DFT results

amorphous SiO2 with 4.1 OH per nm², bis(diethylamino)silane adsorbed, 1.45 nm² cell; transition-state theory on optB88-vdW//r2SCAN+rVV10 (remark: not checked against measurements; one patch of a glass that a learned potential made; the reference surface relaxed to a lower form; the slab has a lower form); Arrhenius E_des for intact molecular desorption at 250 °C 1.37 eV; log10 of the molecular desorption rate constant in s⁻¹ at 150 °C 3.2; log10 of the molecular desorption rate constant in s⁻¹ at 250 °C 6.4; log10 of the molecular desorption rate constant in s⁻¹ at 350 °C 8.5; log10 of the molecular desorption rate constant in s⁻¹ at 450 °C 10.0
amorphous Si3N4 with 4.3 NH2 and 4.3 NH per 100 Å² of surface, (2,4-dimethylpentadienyl)(ethylcyclopentadienyl)ruthenium adsorbed on a full inhibitor layer of acetic acid (bound by AcOH + NH2* → C2H3O2* + NH3; 4.3 per nm²), supercell area of 1.16 nm²; transition-state theory on rev-vdW-DF2//r2SCAN+rVV10 (remark: not checked against measurements; one patch of a glass that a learned potential made; the slab has a lower form; with estimated vibrations); Arrhenius E_des for intact molecular desorption at 250 °C 0.73 eV; log10 of the molecular desorption rate constant in s⁻¹ at 150 °C 10.1; log10 of the molecular desorption rate constant in s⁻¹ at 250 °C 11.8; log10 of the molecular desorption rate constant in s⁻¹ at 350 °C 13.0